Computed values

Calculations on ScIrGe (Pnma) with r2SCAN yield an average volume per atom of 17 Å3/atom.
With r2SCAN, we obtain for YSe2 (C2/m) an average volume per atom of 27 Å3/atom.
Calculations on Ca2CdS3 (Fdd2) with r2SCAN yield an average volume per atom of 29 Å3/atom.
Calculations on Sc5HfN4 (C2/m) with r²SCAN+rVV10 yield an average volume per atom of 14 Å3/atom.
With r2SCAN, we obtain for Zr5ZnSb2 (I4/mcm) an average volume per atom of 21 Å3/atom.
With r²SCAN+rVV10, we obtain for RbBiS2 (R-3m) an average volume per atom of 28 Å3/atom.
Calculations on Ca4Cu3Al (Cm) with r2SCAN yield an average volume per atom of 25 Å3/atom.
With r2SCAN, we obtain for Ti5VIr6 (Immm) an average volume per atom of 15 Å3/atom.